Relaxed structures from a DFT study of an O vacancy near the interface of orthorhombic HfO2(100) on amorphous SiO2

They can include metastable forms and reference structures, such as a clean host or a free molecule. Learned potentials proposed many of the starting structures, and made any amorphous part.

A periodic cell (Hf100O347Si74, charge +1, net moment 1 μB), relaxed in HSE06:
521
Lattice="11.312 11.2991 0 -11.2096 11.2991 0 0 0 25.829" pbc="T T T"
O -1.614 7.966 -0.001
O -0.095 10.222 0.032
O -1.568 19.263 0.015
O -0.046 21.519 0.04
O 6.762 12.378 0.145
O 2.873 6.008 0.159
O -6.323 7.642 0.216
O 4.942 7.643 0.215
O -4.492 12.369 0.167
O 2.921 17.308 0.164
O 0.34 6.754 0.318
O -4.021 8.839 0.257
O 7.24 8.84 0.274
O -1.937 13.205 0.301
O 9.322 13.203 0.297
O 0.387 18.056 0.328
O -8.814 10.912 0.384
O 2.448 10.916 0.384
O 4.918 15.445 0.431
O -6.346 15.429 0.456
Hf -2.182 4.107 0.947
Hf 1.087 4.946 0.943
Hf -8.802 13.129 0.941
Hf 2.456 13.131 0.938
Hf -2.135 15.408 0.96
Hf 1.139 16.25 0.95
Hf -7.718 9.283 1.074
Hf 3.551 9.29 1.078
Hf -0.003 8.566 1.172
Hf 0.039 19.867 1.187
Hf 4.623 5.878 1.276
Hf -4.454 10.67 1.258
Hf 6.81 10.686 1.252
Hf 4.668 17.176 1.285
Hf -3.064 7.37 1.387
Hf -0.782 11.904 1.428
Hf 10.476 11.903 1.43
Hf -5.322 14.079 1.378
Hf 5.934 14.09 1.353
Hf -3.016 18.669 1.409
O -0.391 3.694 1.844
O -2.501 10.701 1.753
O 8.756 10.7 1.755
O -6.98 12.884 1.788
O 4.275 12.902 1.792
O -4.707 6.184 1.879
O 1.856 8.428 1.898
O -0.345 14.99 1.853
O -4.656 17.468 1.891
O 1.902 19.719 1.896
O 0.946 1.086 2.449
O 2.023 3.388 2.432
O -5.95 10.047 2.396
O 5.333 10.055 2.409
O 0.999 12.381 2.435
O -3.526 14.609 2.444
O 7.725 14.621 2.419
O 2.066 14.686 2.437
O -1.369 7.892 2.536
O -2.404 5.585 2.569
O -7.11 7.871 2.638
O 4.16 7.878 2.636
O -2.353 16.881 2.585
O -1.32 19.195 2.557
O 3.25 5.555 2.669
O -0.261 10.178 2.658
O -4.734 12.298 2.748
O 6.523 12.318 2.716
O 3.272 16.858 2.664
O -0.216 21.484 2.671
O 0.737 6.106 2.938
O -3.782 8.645 2.97
O 7.485 8.618 2.999
O -8.245 10.671 3.023
O 3.041 10.675 3.014
O 5.348 15.282 3.043
O 0.774 17.406 2.951
O -1.488 1.617 3.11
O -1.435 12.909 3.129
O -5.895 15.252 3.073
Hf 0.271 2.831 3.602
Hf -4.227 5.088 3.637
Hf 2.429 7.278 3.598
Hf -6.625 11.795 3.593
Hf 4.664 11.816 3.597
Hf 0.316 14.131 3.601
Hf 2.464 18.587 3.602
Hf -2.025 9.639 3.678
Hf 9.237 9.653 3.706
Hf -4.174 16.382 3.655
Hf 1.288 10.807 3.938
Hf 3.435 4.042 4.017
Hf -0.988 6.261 3.997
Hf -5.628 8.55 3.95
Hf 5.636 8.553 3.96
Hf -10.004 10.828 3.973
Hf -3.283 13.101 4.035
Hf 7.98 13.104 4.01
Hf 3.474 15.345 4.011
Hf -0.944 17.569 4.016
O -0.953 4.213 4.514
O -5.445 6.501 4.48
O 5.81 6.493 4.489
O 1.273 8.73 4.496
O 8.066 11.052 4.527
O 3.53 13.248 4.473
O -7.717 13.251 4.465
O -0.898 15.51 4.541
O 1.302 20.041 4.504
O -3.138 11.059 4.558
O 0.513 1.279 5.016
O -1.72 8.057 5.028
O -6.202 10.311 5.011
O 5.04 10.316 5.019
O 0.578 12.55 4.979
O 7.33 14.85 5.05
O -1.677 19.369 5.049
O 2.751 5.794 5.117
O -3.915 14.847 5.09
O 2.79 17.094 5.112
O 1.678 3.528 5.212
O -2.818 5.797 5.194
O -7.328 8.043 5.234
O 3.936 8.045 5.24
O -0.562 10.288 5.207
O 1.719 14.818 5.225
O -2.768 17.1 5.208
O -0.536 21.634 5.245
O -5.022 12.583 5.337
O 6.204 12.591 5.297
O 0.18 6.493 5.715
O -4.315 8.799 5.662
O 6.917 8.792 5.684
O -8.803 11.04 5.711
O 2.426 11.032 5.726
O -6.546 15.537 5.735
O 4.713 15.551 5.716
O 0.221 17.803 5.731
O -2.054 13.318 5.818
O 9.181 13.317 5.752
Hf 0.098 8.554 6.239
Hf -2.185 4.066 6.274
Hf 4.557 6.315 6.265
Hf -4.427 10.837 6.275
Hf 6.822 10.85 6.265
Hf -8.919 13.084 6.259
Hf 2.337 13.074 6.265
Hf -2.126 15.371 6.303
Hf 4.611 17.616 6.26
Hf 0.121 19.894 6.251
Hf -0.859 11.846 6.466
Hf -3.166 7.392 6.566
Hf -7.629 9.627 6.587
Hf 3.638 9.634 6.594
Hf 10.372 11.924 6.597
Hf 5.891 14.165 6.642
Hf 1.415 16.413 6.643
Hf -3.127 18.695 6.582
Hf 1.37 5.1 6.651
Hf -5.367 14.158 6.671
O -4.856 6.218 7.104
O 1.923 8.508 7.126
O -4.811 17.491 7.115
O 1.962 19.811 7.124
O -0.359 3.957 7.162
O 8.635 10.789 7.161
O -2.603 10.857 7.184
O -7.101 13.038 7.175
O 4.159 13.044 7.174
O -0.311 15.25 7.203
O 0.828 1.13 7.582
O -1.397 7.937 7.616
O -5.88 10.2 7.625
O 5.38 10.211 7.641
O 0.745 12.518 7.568
O -1.351 19.228 7.628
O 3.155 5.634 7.689
O 7.663 14.729 7.698
O 3.198 16.944 7.677
O -2.508 5.669 7.809
O -6.996 7.944 7.834
O 4.265 7.947 7.84
O -0.25 10.174 7.764
O -3.556 14.684 7.766
O -2.468 16.964 7.82
O -0.218 21.47 7.798
O 1.986 3.376 7.917
O 6.545 12.46 7.938
O 2.064 14.678 7.911
O -4.741 12.447 7.979
O 0.772 6.245 8.328
O 7.495 8.527 8.324
O -3.754 8.569 8.298
O 3.04 10.825 8.336
O 0.823 17.527 8.344
O -1.521 1.739 8.413
O -8.203 10.767 8.355
O -5.95 15.225 8.437
O 5.301 15.248 8.406
Hf -2.056 9.706 8.842
Hf 0.182 2.87 8.925
Hf -4.328 5.2 8.883
Hf 2.504 7.396 8.862
Hf 9.184 9.701 8.857
Hf -6.532 11.921 8.918
Hf 4.77 11.948 8.928
Hf -4.29 16.508 8.903
Hf 2.549 18.704 8.856
Hf 0.314 14.239 8.96
Hf -10.054 10.784 9.134
Hf 1.207 10.78 9.126
Hf -1.083 6.395 9.161
Hf -1.038 17.702 9.164
Hf 3.417 4.02 9.343
Hf -5.573 8.677 9.262
Hf 5.676 8.676 9.278
Hf 7.952 13.217 9.324
Hf 3.496 15.338 9.328
Hf -3.428 13.244 9.409
O 1.215 8.74 9.634
O 1.255 20.031 9.641
O -5.569 6.588 9.667
O 5.673 6.577 9.681
O -0.978 4.333 9.812
O -0.938 15.64 9.809
O 8.231 11.217 9.935
O -2.952 11.274 9.925
O -7.693 13.246 9.971
O 3.562 13.263 9.969
O 0.625 1.22 10.091
O 0.648 12.533 10.06
O 2.719 5.815 10.242
O -1.693 8.14 10.2
O -6.1 10.444 10.221
O 5.125 10.441 10.226
O 2.783 17.121 10.237
O -1.651 19.441 10.215
O -0.587 10.337 10.317
O -0.548 21.644 10.332
O -2.875 5.954 10.364
O -3.969 15.029 10.442
O 7.329 15.004 10.38
O -2.828 17.258 10.374
O -7.382 8.178 10.501
O 3.869 8.171 10.509
O 1.604 3.528 10.605
O -5.043 12.763 10.629
O 6.205 12.757 10.584
O 1.645 14.846 10.584
O -4.261 8.948 10.922
O 6.966 8.927 10.942
O 0.007 6.547 10.993
O 4.698 15.603 11.028
O 0.047 17.844 11
O -2.155 2.202 11.13
O -9 10.819 11.096
O 2.238 10.825 11.083
O -2.079 13.527 11.065
O -6.595 15.59 11.056
Hf 4.434 6.387 11.428
Hf 0.127 8.638 11.413
Hf 4.503 17.694 11.412
Hf 0.167 19.938 11.415
Hf -2.252 4.263 11.468
Hf 2.213 12.843 11.485
Hf -9.051 12.853 11.493
Hf -2.2 15.581 11.474
Hf 6.706 10.934 11.635
Hf -1.272 11.721 11.616
Hf -4.571 10.916 11.672
Hf 9.999 11.713 11.656
Hf 1.227 5.255 11.838
Hf -3.049 7.54 11.805
Hf 1.289 16.575 11.839
Hf -3.012 18.844 11.824
O -4.892 6.361 12.127
Hf 5.946 14.344 12.079
Hf -5.336 14.371 12.143
O -4.856 17.638 12.144
O 1.819 8.226 12.269
Hf -7.933 9.464 12.282
Hf 3.341 9.484 12.282
O 1.865 19.499 12.263
O -0.45 3.981 12.494
O -0.39 15.293 12.484
O 0.283 1.483 12.591
O 8.433 11.05 12.556
O -2.836 11.1 12.551
O 0.328 12.792 12.561
O 2.999 5.8 12.817
O 3.074 17.096 12.808
O -2.499 5.797 12.948
O -1.394 8.169 12.851
O -0.323 10.303 12.883
O -7.755 12.325 12.941
O 3.515 12.289 12.913
O -1.345 19.463 12.86
O -0.249 21.586 12.904
O 5.17 10.358 13.044
O -2.453 17.096 12.962
O -6.652 7.735 13.127
O 4.602 7.726 13.14
O -6.109 10.372 13.05
O -5.149 12.575 13.118
O 6.129 12.563 13.087
O 1.948 14.574 13.221
O -3.748 15.095 13.224
O 7.503 15.104 13.188
O 1.884 3.285 13.254
Si 0.275 2.869 13.4
Si 0.334 14.173 13.379
Si -5.169 7.227 13.537
O -3.989 8.277 13.496
O 7.269 8.251 13.521
O 4.581 14.701 13.544
Si 6.081 7.21 13.553
O -6.687 14.739 13.599
O 0.789 5.853 13.747
Si 4.833 11.811 13.743
Si -6.449 11.823 13.763
O 0.868 17.139 13.754
Si -0.955 9.274 13.983
Si -0.892 20.556 13.996
Si -3.458 5.152 14.11
O -8.545 9.844 14.147
O 2.721 9.858 14.149
Si -3.404 16.45 14.133
Si 2.262 6.124 14.301
Si 3.212 14.794 14.35
Si 2.347 17.408 14.298
Si 3.139 3.516 14.386
O -4.788 6.012 14.58
O -4.743 17.297 14.6
O -0.286 2.67 14.848
O 0.32 8.73 14.79
O -0.214 13.979 14.832
O 0.38 19.995 14.798
O -2.086 9.601 15.091
O 9.193 9.596 15.106
O 2.947 16.166 15.147
O 2.857 4.891 15.169
O 2.539 7.44 15.164
Si 1.889 8.927 15.153
O 2.616 18.723 15.165
Si 1.949 20.204 15.154
O -2.577 4.984 15.444
O -6.475 11.976 15.387
O 4.803 11.975 15.366
O 2.89 13.628 15.427
O -8.376 13.648 15.466
O -2.518 16.289 15.464
O 0.42 11.601 15.948
O -10.831 11.595 15.963
Si -0.252 1.757 16.181
Si -0.189 13.071 16.167
Si 4.13 13.121 16.33
O -1.78 7.354 16.403
Si -7.131 13.13 16.353
O -1.716 18.653 16.426
O -6.188 14.456 16.513
O 5.061 14.456 16.489
Si -2.081 8.941 16.588
O 9.511 12.85 16.582
O -1.741 12.879 16.567
Si -2.009 20.24 16.604
Si -1.881 5.772 16.689
O -9.437 9.514 16.668
O 1.805 9.531 16.671
Si -1.818 17.072 16.709
O -0.489 5.019 17.031
O -0.423 16.321 17.039
Si 0.565 10.466 17.12
Si 0.645 21.755 17.128
O 7.499 14.383 17.249
O 0.53 2.628 17.291
O 0.601 13.936 17.276
O -3.749 14.382 17.278
O -3.504 9.144 17.388
O 7.778 9.151 17.402
O -0.84 9.664 17.358
O -0.763 20.957 17.37
Si -5.204 14.892 17.719
Si 6.045 14.893 17.695
O 3.708 12.688 17.837
Si -2.553 13.475 17.823
Si 8.684 13.474 17.816
O -7.546 12.691 17.859
Si -0.234 3.809 18.092
O -2.674 5.576 18.064
Si -0.16 15.108 18.093
O -5.141 16.465 18.122
O 6.104 16.464 18.101
O -2.605 16.867 18.087
O -10.319 11.268 18.484
O 0.879 11.299 18.474
O -1.594 3.105 18.657
O -3.177 12.258 18.661
O 8.032 12.276 18.663
O -1.514 14.397 18.665
Si -4.216 8.908 18.856
Si 7.063 8.909 18.865
Si -3.967 5.809 18.962
O -5.675 14.064 19.02
O 5.573 14.066 18.996
Si -3.899 17.108 18.981
O 5.449 9.049 19.149
O -5.829 9.054 19.15
O 0.649 4.303 19.321
O -3.989 7.376 19.258
O 7.297 7.379 19.27
Si -6.97 13.154 19.32
Si 4.279 13.156 19.301
O 0.722 15.604 19.322
O 1.258 6.873 19.656
O 1.301 18.181 19.668
O -3.495 9.934 19.873
O 7.774 9.943 19.884
Si 0.324 10.918 19.943
Si 8.466 11.394 19.938
Si 0.379 22.222 19.937
O 0.545 9.341 20.034
O 10.044 11.268 19.963
Si -2.797 11.381 19.956
O -1.223 11.234 20.06
O -6.496 11.853 20.121
O 4.752 11.854 20.105
O 0.566 20.644 20.076
Si 1.148 5.413 20.346
O 3.321 13.964 20.346
O -3.828 5.061 20.379
O -8.205 8.709 20.38
O 3.072 8.692 20.373
O -7.931 13.96 20.363
O -3.766 16.362 20.4
Si 1.206 16.717 20.351
Si 1.537 8.205 20.534
Si -6.599 8.778 20.572
Si 4.675 8.775 20.57
Si 1.576 19.511 20.553
O 2.618 5.09 20.895
O 2.679 16.398 20.895
O -10.246 11.749 21.124
O 1.051 11.733 21.113
O 5.119 15.634 21.192
O -6.146 15.658 21.195
O -6.095 7.43 21.319
O 5.187 7.434 21.324
O -3.251 12.187 21.253
O 8.06 12.193 21.256
Si 3.554 3.901 21.403
Si 3.603 15.196 21.395
O 0.178 5.5 21.643
O 0.233 16.793 21.649
O -6.224 9.908 21.674
O 5.041 9.914 21.665
Si -6.535 11.478 21.697
Si 4.735 11.486 21.683
Si -4.643 15.918 21.676
Si 6.62 15.914 21.663
O 1.059 7.92 22.06
O 1.113 19.211 22.079
O -4.005 14.561 22.248
O 7.278 14.566 22.236
O -7.963 11.743 22.339
O 3.318 11.76 22.348
Si -3.99 12.967 22.416
Si 7.295 12.972 22.401
Si -9.533 11.959 22.538
Si 1.744 11.957 22.535
O -5.478 12.358 22.543
O 5.807 12.363 22.51
O -4.778 5.77 22.799
Si 0.448 6.606 22.799
O -4.723 17.069 22.816
Si 0.496 17.895 22.811
Si -5.812 7.017 22.859
Si 5.459 7.023 22.866
O 3.353 3.664 22.999
O 3.398 14.961 22.992
O 1.376 2.13 23.143
O 1.427 13.424 23.141
O 4.083 6.697 23.633
O 1.25 10.873 23.646
O 4.129 17.984 23.633
O -0.909 6.746 23.657
O -5.101 8.214 23.717
O 6.171 8.22 23.722
O -10.027 10.877 23.651
O -0.861 18.039 23.668
O 1.61 6.214 23.836
O -3.136 12.711 23.773
O 8.137 12.711 23.764
O 1.657 17.498 23.848
Si 2.505 2.839 24.106
Si 2.552 14.14 24.105
Si 2.817 6.95 24.64
Si 2.866 18.242 24.641
O -7.9 13.033 24.943
O 3.361 13.038 24.942
O 2.698 19.766 25.15
Si -1.114 6.42 25.243
O 2.647 8.472 25.156
Si -5.395 8.673 25.216
Si 5.874 8.676 25.222
Si -10.115 11.061 25.233
Si 1.149 11.063 25.227
Si -3.308 13.217 25.266
Si 7.956 13.22 25.254
Si -1.068 17.719 25.256
O 1.874 3.565 25.474
O -0.625 4.774 25.503
O 1.921 14.866 25.475
O -0.578 16.073 25.517
O -6.061 10.094 25.616
O 5.202 10.096 25.619
O -3.801 14.711 25.64
O 7.465 14.716 25.62
O 0.588 1.226 25.76
O -2.658 5.878 25.799
O 0.637 12.525 25.751
O -2.611 17.176 25.813
